| crystal | system | method | remark | result |
|---|---|---|---|---|
| amorphous oxide with a metal composition of In:Ga:Zn = 3:2:1 | In atom (neighbours O at 2.14, 2.14, 2.22, 2.22 and 2.53 Å; H at 1.91 Å; nearest metal Ga at 3.00 Å; 1.91 Å from the defect) at an O vacancy holding two H (charge 0; as two H on metals; the missing O was bonded to 2 In and 1 Ga; nearest metals Ga at 2.0 Å, In at 2.0 Å, In at 2.2 Å, Ga at 3.2 Å and Ga at 3.4 Å) | LAK on r²SCAN geometries | such values missed their lab check, which had only other elements; a learned potential made the glass; the sign means little, as η is near 1 | quadrupole coupling C_Q of ¹¹⁵In 103 MHz; field-gradient asymmetry η 0.96 |
| amorphous InGaZnO4 (cooled at 3 K/ps) | In atom (bonded to 6 O; 3.61 Å from the defect) at an O vacancy holding two H (charge 0; as two H on metals; the missing O was bonded to 2 In and 2 Zn; nearest metals In at 2.0 Å, Zn at 2.0 Å, Zn at 2.2 Å, In at 2.7 Å and Ga at 3.3 Å) | r²SCAN | such values missed their lab check, which had only other elements; a learned potential made the glass | quadrupole coupling C_Q of ¹¹⁵In -85 MHz; field-gradient asymmetry η 0.83 |
| amorphous oxide with a metal composition of In:Ga:Zn = 10:1:1 | In atom (bonded to 5 O at 2.09 to 2.21 Å), defect-free, quenched sample 7 | r²SCAN | such values missed their lab check, which had only other elements; a learned potential made the glass; the sign means little, as η is near 1 | quadrupole coupling C_Q of ¹¹⁵In 82 MHz; field-gradient asymmetry η 0.94 |
| a-InZnO (In:Zn = 2:1) | In atom (bonded to 5 O at 2.06 to 2.28 Å), defect-free, quenched sample 4 | HSE06 on r²SCAN geometries | such values missed their lab check, which had only other elements; a learned potential made the glass; the sign means little, as η is near 1 | quadrupole coupling C_Q of ¹¹⁵In -211 MHz |
| a-InGaO (In:Ga = 1:1) | In atom (bonded to 5 O; 3.53 Å from the defect) at two interstitial H from a split H2 (charge 0; as one H on metal and a hydroxyl; the metals nearest to either H are In at 1.8 Å, Ga at 2.3 Å, In at 2.7 Å, In at 2.7 Å and In at 2.8 Å) | LAK on r²SCAN geometries | such values missed their lab check, which had only other elements; a learned potential made the glass | quadrupole coupling C_Q of ¹¹⁵In -179 MHz |
| amorphous In-Zn oxide (In:Zn = 1:1) | In atom (bonded to 5 O at 2.09 to 2.19 Å), defect-free, quenched sample 6 | HSE06 on r²SCAN geometries | such values missed their lab check, which had only other elements; a learned potential made the glass | quadrupole coupling C_Q of ¹¹⁵In 342 MHz |
| amorphous oxide with a metal composition of In:Ga:Zn = 3:1:1 | In atom (bonded to 6 O; 3.81 Å from the defect) at an O vacancy holding two H (charge +2; as one H on metal and a hydroxyl; the missing O was bonded to 2 In and 1 Ga; nearest metals Ga at 1.7 Å, In at 2.3 Å, In at 2.9 Å, In at 3.3 Å and Zn at 3.4 Å) | HSE06 on r²SCAN geometries | such values missed their lab check, which had only other elements; a learned potential made the glass; includes a lasting rearrangement of the glass | quadrupole coupling C_Q of ¹¹⁵In -257 MHz |
| amorphous In-Ga oxide (In:Ga = 2:1) | In atom (bonded to 4 O at 2.03 to 2.13 Å), defect-free, quenched sample 7 | r²SCAN | such values missed their lab check, which had only other elements; a learned potential made the glass | quadrupole coupling C_Q of ¹¹⁵In -165 MHz; field-gradient asymmetry η 0.58 |
| amorphous oxide with a metal composition of In:Ga:Zn = 4:1:1 | In atom (bonded to 5 O and 1 H; to 6 O without the defect; 2.01 Å from the defect) at an O vacancy holding one H (charge +1; as H on metal; the missing O was bonded to 4 In; nearest metals In at 2.1 Å, In at 2.3 Å, In at 2.5 Å, In at 2.6 Å and Ga at 3.3 Å) | HSE06 on r²SCAN geometries | such values missed their lab check, which had only other elements; a learned potential made the glass; the sign means little, as η is near 1 | quadrupole coupling C_Q of ¹¹⁵In -188 MHz |
| a-InZnO (In:Zn = 5:1) | In atom (bonded to 6 O; 3.23 Å from the defect) at an O vacancy (charge +2; the missing O was bonded to 1 In and 2 Zn; nearest metals In at 2.2 Å, Zn at 2.3 Å, Zn at 2.5 Å, In at 3.2 Å and In at 3.7 Å) | HSE06 on r²SCAN geometries | such values missed their lab check, which had only other elements; a learned potential made the glass | quadrupole coupling C_Q of ¹¹⁵In -239 MHz |
| a-InGaO (In:Ga = 3:1) | In atom (bonded to 6 O at 2.12 to 2.52 Å), defect-free, quenched sample 8 | r²SCAN | such values missed their lab check, which had only other elements; a learned potential made the glass | quadrupole coupling C_Q of ¹¹⁵In 258 MHz; field-gradient asymmetry η 0.11 |
| In2O3 in the amorphous phase | In atom (bonded to 6 O; 3.87 Å from the defect) at an O vacancy with one H 3.8 Å away (charge -1; as H on metal; the missing O was bonded to 3 In; the metals nearest to the vacant site are In at 1.8 Å, In at 1.9 Å, In at 2.2 Å, In at 3.5 Å and In at 3.5 Å) | r²SCAN | such values missed their lab check, which had only other elements; a learned potential made the glass; it may ionize in a larger cell; metals trap two of the electrons, and in HSE06 such forms are almost never as stable as charge +1 | quadrupole coupling C_Q of ¹¹⁵In 320 MHz; field-gradient asymmetry η 0.27 |